Computed values

1. amorphous SiO2 with 4.1 OH per nm², reaction O-H* + Mo(MeCp)(CO)2(NO) → O-Mo(CO)2(NO)* + MeCpH (Mo(MeCp)(CO)2(NO) = dicarbonyl(methylcyclopentadienyl)(nitrosyl)molybdenum), 1.45 nm² cell, gas at 10 Pa: transition-state theory on ωB97M-V//r2SCAN+rVV10 (remark: r2SCAN+rVV10 missed its lab check on sticking probabilities; one patch of a glass that a learned potential made; the slab has a lower form) Arrhenius activation energy of the reaction from the adsorbed state (250 °C) 2.06 eV, log10 of the rate constant of the reaction from the adsorbed state in s⁻¹ (250 °C) -5.6, log10 of the reverse rate constant in s⁻¹ (250 °C) 2.5, log10 of the reaction probability per collision (250 °C) -12.9
2. clean W(110) surface, reaction Mo(C6H6)2 → C12H11Mo* + H* (by C-H scission) at a full inhibitor layer of bis(dimethylamino)dimethylsilane (bound by SiMe2(NMe2)2 → SiC4H12N* + C2H6N*; 1.3 per nm²), less one molecule per cell,, at a gas pressure of 10 Pa, in a 1.48 nm² simulation cell: transition-state theory on optB88-vdW//r2SCAN+rVV10 (remark: not checked against measurements; with estimated vibrations) Arrhenius activation energy of the reaction from the adsorbed state (250 °C) 0.34 eV, log10 of the rate constant of the reaction from the adsorbed state in s⁻¹ (250 °C) 9.9, log10 of the reverse rate constant in s⁻¹ (250 °C) 7.5
3. amorphous TiO2 surface bearing 4.1 OH groups per nm², reaction O-H* + SiMe3(NMe2) → O-SiMe3* + HNMe2 (SiMe3(NMe2) = (dimethylamino)trimethylsilane), at a gas pressure of 10 Pa, in a 1.46 nm² simulation cell: transition-state theory on optB88-vdW//r2SCAN+rVV10 (remark: r2SCAN+rVV10 missed its lab check on sticking probabilities; one patch of a glass that a learned potential made) Arrhenius activation energy of the reaction from the adsorbed state (250 °C) 0.30 eV, log10 of the rate constant of the reaction from the adsorbed state in s⁻¹ (250 °C) 9.8, log10 of the reverse rate constant in s⁻¹ (250 °C) 3.2, log10 of the reaction probability per collision (250 °C) 0.0
4. bare C54-TiSi2(001) slab, reaction MoCl5 → MoCl4* + Cl* at a full inhibitor layer of acetylacetone (enol) (bound by Hacac → C5H7O2* + H*; 2.6 per nm²), less one molecule per cell,, at a gas pressure of 10 Pa, in a 1.57 nm² simulation cell: transition-state theory on r2SCAN+rVV10 (remark: not checked against measurements; from a constrained structure, not a true saddle; the inhibitors move aside, over an unknown barrier; the slab has a lower form; with estimated vibrations) Arrhenius activation energy of the reaction from the adsorbed state (400 °C) 0.44 eV, log10 of the prefactor of the reaction from the adsorbed state in s⁻¹ (400 °C) 13.2, log10 of the rate constant of the reaction from the adsorbed state in s⁻¹ (400 °C) 9.9, log10 of the forward rate per site in s⁻¹, ignoring the reverse reaction (400 °C) 4.1
5. clean Mo(110) surface, reaction SiMe3Cl → SiMe3* + Cl* (SiMe3Cl = chlorotrimethylsilane), at a gas pressure of 10 Pa, in a 1.12 nm² simulation cell: transition-state theory on rev-vdW-DF2//r2SCAN+rVV10 (remark: this method missed its lab check on sticking probabilities) Arrhenius activation energy of the reaction from the adsorbed state (250 °C) 0.34 eV, log10 of the rate constant of the reaction from the adsorbed state in s⁻¹ (250 °C) 8.8, log10 of the reverse rate constant in s⁻¹ (250 °C) -5.7, log10 of the reaction probability per collision (250 °C) -1.2
6. amorphous Si3N4 surface with 4.3 NH2 nm⁻² and 4.3 NH nm⁻², reaction N-H* + Ru(C6H6)(chd) → N-Ru(C6H6)(chd·H)* (Ru(C6H6)(chd) = (benzene)(1,3-cyclohexadiene)ruthenium) at a full inhibitor layer of acetic acid (bound by AcOH + NH2* → C2H3O2* + NH3; 4.3 per nm²), at a gas pressure of 10 Pa, in a 1.16 nm² simulation cell: transition-state theory on optB88-vdW//r2SCAN+rVV10 (remark: not checked against measurements; a spectator ligand has slipped on or left its metal; its edge-sharing tetrahedra may be unusually reactive; one patch of a glass that a learned potential made; the slab has a lower form; with estimated vibrations) Arrhenius activation energy of the reaction from the adsorbed state (250 °C) 1.90 eV, log10 of the rate constant of the reaction from the adsorbed state in s⁻¹ (250 °C) -5.1, log10 of the reverse rate constant in s⁻¹ (250 °C) 11.9, log10 of the forward rate per site in s⁻¹, ignoring the reverse reaction (250 °C) -10.1
7. clean Ru(0001) surface, reaction Ru(EtCp)2 → C14H17Ru* + H* (by C-H scission; Ru(EtCp)2 = bis(ethylcyclopentadienyl)ruthenium) at a full inhibitor layer of ethanethiol (bound by EtSH → C2H5S* + ½ H2; 6.3 per nm²), less one molecule per cell,, at a gas pressure of 10 Pa, in a 1.57 nm² simulation cell: transition-state theory on rev-vdW-DF2//r2SCAN+rVV10 (remark: not checked against measurements; an unconfirmed saddle; with estimated vibrations) Arrhenius activation energy of the reaction from the adsorbed state (250 °C) 0.91 eV, log10 of the rate constant of the reaction from the adsorbed state in s⁻¹ (250 °C) 4.0, log10 of the reverse rate constant in s⁻¹ (250 °C) 9.1, log10 of the reaction probability per collision (250 °C) -10.2
8. hydroxylated m-ZrO2(-111) with 4.5 bridging OH/nm², reaction [C4H10O3P]H* + MoCl5 → [C4H10O3P]MoCl4* + HCl at a full inhibitor layer of butylphosphonic acid (bound by BuPO3H2 + OH* → PC4H10O3* + H2O; 4.5 per nm²), less one molecule per cell,, at a gas pressure of 10 Pa, in a 1.33 nm² simulation cell: transition-state theory on r2SCAN+rVV10 (remark: not checked against measurements; an unconfirmed saddle; the reference layer relaxed to a lower form; with estimated vibrations) Arrhenius activation energy of the reaction from the adsorbed state (400 °C) 0.82 eV, log10 of the prefactor of the reaction from the adsorbed state in s⁻¹ (400 °C) 12.1, log10 of the rate constant of the reaction from the adsorbed state in s⁻¹ (400 °C) 5.9, log10 of the reaction probability per collision (400 °C) -6.6
9. clean Cu(111) surface, reaction Ru(tmm)(CO)3 → Ru(tmm)(CO)2* + CO* (Ru(tmm)(CO)3 = tricarbonyl(trimethylenemethane)ruthenium) at a full inhibitor layer of hexafluoroacetylacetone (enol) (bound by Hhfac → C5HO2F6* + ½ H2; 2.7 per nm²), at a gas pressure of 10 Pa, in a 1.48 nm² simulation cell: transition-state theory on r2SCAN+rVV10 (remark: not checked against measurements; a higher saddle may lie on the way; from a constrained structure, not a true saddle; the inhibitors move aside, over an unknown barrier; with estimated vibrations) Arrhenius activation energy of the reaction from the adsorbed state (250 °C) 1.90 eV, log10 of the prefactor of the reaction from the adsorbed state in s⁻¹ (250 °C) 13.0, log10 of the rate constant of the reaction from the adsorbed state in s⁻¹ (250 °C) -5.3, log10 of the forward rate per site in s⁻¹, ignoring the reverse reaction (250 °C) -15.3
10. amorphous Ta2O5 surface bearing 4.7 OH groups per nm², reaction [C2H5O]* + MoCl5 → Cl* + [C2H5O]MoCl4 at a full inhibitor layer of ethanol (bound by EtOH + OH* → C2H5O* + H2O; 4.7 per nm²), at a gas pressure of 10 Pa, in a 1.27 nm² simulation cell: transition-state theory on HSE06-D3(BJ)//r2SCAN+rVV10 (remark: not checked against measurements; a higher saddle may lie on the way; from a constrained structure, not a true saddle; one patch of a glass that a learned potential made; the products lie above the transition state; the slab has a lower form; the top may be a constrained point on the way into the layer; with estimated vibrations) Arrhenius activation energy of the reaction from the adsorbed state (400 °C) 0.14 eV, log10 of the rate constant of the reaction from the adsorbed state in s⁻¹ (400 °C) 11.1, log10 of the reaction probability per collision (400 °C) -1.6
11. amorphous HfO2 surface bearing 6.7 OH groups per nm², reaction [C5H13O2Si]* + HfCp(NMe2)3 → NMe2* + [C5H13O2Si]Hf(C5H5)(NMe2)2* (HfCp(NMe2)3 = (cyclopentadienyl)tris(dimethylamido)hafnium) at a full inhibitor layer of trimethoxy(propyl)silane (bound by Si(nPr)(OMe)3 + H* → SiC5H13O2* + CH4O; 2.5 per nm²), at a gas pressure of 10 Pa, in a 1.19 nm² simulation cell: transition-state theory on r2SCAN+rVV10 (remark: not checked against measurements; from a constrained structure, not a true saddle; one patch of a glass that a learned potential made; with estimated vibrations) Arrhenius activation energy of the reaction from the adsorbed state (250 °C) 2.93 eV, log10 of the prefactor of the reaction from the adsorbed state in s⁻¹ (250 °C) 8.1, log10 of the rate constant of the reaction from the adsorbed state in s⁻¹ (250 °C) -20.1, log10 of the reaction probability per collision (250 °C) -33.4
12. clean Pt(111) surface, reaction HfCpCl3 → HfCl3* + C5H5* (HfCpCl3 = trichloro(cyclopentadienyl)hafnium), at a gas pressure of 10 Pa, in a 1.07 nm² simulation cell: transition-state theory on rev-vdW-DF2//r2SCAN+rVV10 (remark: this method missed its lab check on sticking probabilities; a lower path may exist; its electronic state is in doubt; the saddle covers only part of the step; with estimated vibrations) Arrhenius activation energy of the reaction from the adsorbed state (250 °C) 0.66 eV, log10 of the rate constant of the reaction from the adsorbed state in s⁻¹ (250 °C) 6.3, log10 of the reverse rate constant in s⁻¹ (250 °C) -8.4, log10 of the reaction probability per collision (250 °C) 0.0